First-principles data

Within LDA, a 5-layer stack of BN in Ab Bc Ca Ac Ca stacking (stacking listed bottom to top, anions in uppercase) (remark: not checked against measurements) is found to have a change in average atomic-site electrostatic potential from layer 1 to layer 2 (numbered from the bottom up) of 163.3 mV, a change in average atomic-site electrostatic potential from layer 2 to layer 3 (numbered from the bottom up) of 145.6 mV, a change in average atomic-site electrostatic potential from layer 3 to layer 4 (numbered from the bottom up) of 4.2 mV and a change in average atomic-site electrostatic potential from layer 4 to layer 5 (numbered from the bottom up) of -16.8 mV.